monoclinic hafnium oxide
functional: r²SCAN
lattice thermal conductivity in its best direction at 300 K by the Boltzmann equation in r2SCAN: 13.86 W/(m K)
rise in the lattice thermal conductivity in r2SCAN at 300 K with one isotope of each element: 0.37 %

BaCaMgAs2 (No. 36)
functional: r²SCAN+rVV10
lattice thermal conductivity in its best direction at 300 K by the Boltzmann equation in r2SCAN: 2.95 W/(m K)

ilmenite-type magnesium metagermanate (No. 148), temperature: 300
functional: r²SCAN
lattice thermal conductivity in its best direction at 300 K by the Boltzmann equation in r2SCAN: 18.11 W/(m K)
mean lattice thermal conductivity with one isotope of each element at 300 K by the Boltzmann equation in r2SCAN: 17.43 W/(m K)
share of the heat-carrying phonons' scattering that is by four-phonon collisions at 300 K by the Boltzmann equation in r2SCAN: 2.7 %
free path beyond which half of the heat is carried at 300 K by the Boltzmann equation in r2SCAN: 66.3 nm
lattice thermal conductivity along a at 300 K by the Boltzmann equation in r2SCAN: 18.11 W/(m K)
lattice thermal conductivity along b at 300 K by the Boltzmann equation in r2SCAN: 18.11 W/(m K)

CaMg3O4 (No. 44)
functional: r²SCAN
lattice thermal conductivity in its best direction at 300 K by the Boltzmann equation in r2SCAN: 26.13 W/(m K)

Sn(SeO4)2 (C2/c)
functional: r²SCAN+rVV10
lattice thermal conductivity in its best direction at 300 K by the Boltzmann equation in r2SCAN: 3.60 W/(m K)

kesterite-type Cu2ZnSiTe4, temperature: 300
functional: r²SCAN+rVV10
lattice thermal conductivity in its best direction at 300 K by the Boltzmann equation in r2SCAN: 8.81 W/(m K)
mean lattice thermal conductivity with one isotope of each element at 300 K by the Boltzmann equation in r2SCAN: 8.89 W/(m K)
share of the heat-carrying phonons' scattering that is by four-phonon collisions at 300 K by the Boltzmann equation in r2SCAN: 14.5 %
free path beyond which half of the heat is carried at 300 K by the Boltzmann equation in r2SCAN: 143.5 nm
lattice thermal conductivity along a at 300 K by the Boltzmann equation in r2SCAN: 8.81 W/(m K)
lattice thermal conductivity along b at 300 K by the Boltzmann equation in r2SCAN: 8.81 W/(m K)

Ca2BiScO6 (P21/c)
functional: r²SCAN
lattice thermal conductivity in its best direction at 300 K by the Boltzmann equation in r2SCAN: 4.59 W/(m K)

MgZnTeSe (No. 160)
functional: r²SCAN+rVV10
lattice thermal conductivity in its best direction at 300 K by the Boltzmann equation in r2SCAN: 14.95 W/(m K)

Cu2CdGeSe3S (No. 8)
functional: r²SCAN
lattice thermal conductivity in its best direction at 300 K by the Boltzmann equation in r2SCAN: 4.44 W/(m K)

Al2GeTe (No. 122)
functional: r²SCAN
lattice thermal conductivity in its best direction at 300 K by the Boltzmann equation in r2SCAN: 22.80 W/(m K)

ZnIn2Se4 (zinc indium selenide) (No. 82)
functional: r²SCAN
lattice thermal conductivity in its best direction at 300 K by the Boltzmann equation in r2SCAN: 5.64 W/(m K)

Cu2CdGeTe3S (Cm)
functional: r²SCAN+rVV10
lattice thermal conductivity in its best direction at 300 K by the Boltzmann equation in r2SCAN: 4.30 W/(m K)

SrGa4Se7 (Pc), temperature: 300, grain: 20
functional: r²SCAN+rVV10
lattice thermal conductivity in its best direction at 300 K by the Boltzmann equation in r2SCAN: 0.85 W/(m K)
mean lattice thermal conductivity with one isotope of each element at 300 K by the Boltzmann equation in r2SCAN: 0.63 W/(m K)
share of the heat-carrying phonons' scattering that is by four-phonon collisions at 300 K by the Boltzmann equation in r2SCAN: 12.4 %
free path beyond which half of the heat is carried at 300 K by the Boltzmann equation in r2SCAN: 12.2 nm
lattice thermal conductivity along a at 300 K by the Boltzmann equation in r2SCAN: 0.83 W/(m K)
lattice thermal conductivity along b at 300 K by the Boltzmann equation in r2SCAN: 0.52 W/(m K)

grossite (calcium dialuminate)
functional: r²SCAN
lattice thermal conductivity in its best direction at 300 K by the Boltzmann equation in r2SCAN: 12.18 W/(m K)

BaZnOS (barium zinc oxysulfide) (No. 63)
functional: r²SCAN
lattice thermal conductivity in its best direction at 300 K by the Boltzmann equation in r2SCAN: 4.09 W/(m K)

SrAl2O4 (strontium aluminate) (No. 173)
functional: r²SCAN
lattice thermal conductivity in its best direction at 300 K by the Boltzmann equation in r2SCAN: 1.99 W/(m K)

Sc2MoO6 (No. 136)
functional: r²SCAN
lattice thermal conductivity in its best direction at 300 K by the Boltzmann equation in r2SCAN: 7.26 W/(m K)

Mg2HgS3 (No. 43)
functional: r²SCAN+rVV10
lattice thermal conductivity in its best direction at 300 K by the Boltzmann equation in r2SCAN: 1.70 W/(m K)

MgAgAs-type LuNiSb
functional: r²SCAN
lattice thermal conductivity in its best direction at 300 K by the Boltzmann equation in r2SCAN: 11.22 W/(m K)

Sc4Al4O11 (P1)
functional: r²SCAN
lattice thermal conductivity in its best direction at 300 K by the Boltzmann equation in r2SCAN: 10.24 W/(m K)

Y2ScN3 (No. 12), temperature: 300
functional: r²SCAN
lattice thermal conductivity in its best direction at 300 K by the Boltzmann equation in r2SCAN: 9.20 W/(m K)
mean lattice thermal conductivity with one isotope of each element at 300 K by the Boltzmann equation in r2SCAN: 9.04 W/(m K)
share of the heat-carrying phonons' scattering that is by four-phonon collisions at 300 K by the Boltzmann equation in r2SCAN: 8.2 %
free path beyond which half of the heat is carried at 300 K by the Boltzmann equation in r2SCAN: 47.6 nm
lattice thermal conductivity along a at 300 K by the Boltzmann equation in r2SCAN: 8.99 W/(m K)
lattice thermal conductivity along b at 300 K by the Boltzmann equation in r2SCAN: 9.10 W/(m K)

AgCuHgSiS4 (No. 82), temperature: 300
functional: r²SCAN+rVV10
lattice thermal conductivity in its best direction at 300 K by the Boltzmann equation in r2SCAN: 0.57 W/(m K)
mean lattice thermal conductivity with one isotope of each element at 300 K by the Boltzmann equation in r2SCAN: 0.53 W/(m K)
share of the heat-carrying phonons' scattering that is by four-phonon collisions at 300 K by the Boltzmann equation in r2SCAN: 33.7 %
free path beyond which half of the heat is carried at 300 K by the Boltzmann equation in r2SCAN: 4.3 nm
lattice thermal conductivity along a at 300 K by the Boltzmann equation in r2SCAN: 0.57 W/(m K)
lattice thermal conductivity along b at 300 K by the Boltzmann equation in r2SCAN: 0.57 W/(m K)

AgCd2AlS4 (No. 121)
functional: r²SCAN
lattice thermal conductivity in its best direction at 300 K by the Boltzmann equation in r2SCAN: 2.15 W/(m K)
mean lattice thermal conductivity with one isotope of each element at 300 K by the Boltzmann equation in r2SCAN: 2.14 W/(m K)
share of the heat-carrying phonons' scattering that is by four-phonon collisions at 300 K by the Boltzmann equation in r2SCAN: 29.5 %
free path beyond which half of the heat is carried at 300 K by the Boltzmann equation in r2SCAN: 75.6 nm
lattice thermal conductivity along a at 300 K by the Boltzmann equation in r2SCAN: 2.15 W/(m K)
lattice thermal conductivity along b at 300 K by the Boltzmann equation in r2SCAN: 2.15 W/(m K)

CaV2O6 (calcium metavanadate) (No. 60)
functional: r²SCAN
lattice thermal conductivity in its best direction at 300 K by the Boltzmann equation in r2SCAN: 5.27 W/(m K)